Computed values

slab model of the monoclinic Hf0.5Zr0.5O2 (111) surface (P21/c, free-standing, 5 cation layers), ordering: alternating Hf/Zr planes, surface substitution: O → 2 F, substitutions per face per cell: 1, cell area: 49 Å² by r²SCAN+rVV10 (remark: not checked against measurements) -> surface stress component parallel to the 7.29 Å lattice vector (positive = tensile) 4.12 N/m, surface stress perpendicular to the 7.29 Å cell edge (tensile positive) 2.35 N/m, magnitude of the surface stress f_xy (x along the 7.29 Å cell edge) 0.79 N/m